Computed values

r²SCAN+rVV10 gives BaSrTa2O7 (Cmcm) a bulk modulus B of 136 GPa.
r2SCAN meta-GGA predicts that Mn3Co4Si (R-3m) has a bulk modulus B of 221 GPa.
r²SCAN+U gives Cs2CoSiO4 (I-4) a bulk modulus B of 71 GPa.
r²SCAN+U gives LiVSiO4 (Pnma) a bulk modulus B of 135 GPa.
r2SCAN meta-GGA gives Ca3Ag2Sn (Cmcm) a bulk modulus B of 39 GPa.
r²SCAN+rVV10 gives Cs2TiCl6 (Fm-3m) a bulk modulus B of 16 GPa.
r2SCAN meta-GGA predicts that CuNi2O4 (P-1) has a bulk modulus B of 151 GPa.
r2SCAN meta-GGA predicts that CaLa4N4 (I4/m) has a bulk modulus B of 82 GPa.